- tetragonal Mg11NiO12 in P4/mmm: r2SCAN+U (remark: without scattering by spins) lattice thermal conductivity along the a axis at room temperature from the Boltzmann transport equation with r2SCAN+U 37.57 W m-1 K-1, κ_lat,b (300 K, BTE, r²SCAN+U) 37.57 W m-1 K-1, r²SCAN+U Boltzmann transport lattice thermal conductivity κ_lat along [001] at room temperature 31.32 W m-1 K-1, largest principal value of the r2SCAN+U BTE lattice thermal conductivity tensor at room temperature 37.57 W m-1 K-1, r2SCAN+U BTE mean phonon thermal conductivity at room temperature neglecting phonon-isotope scattering 37.35 W m-1 K-1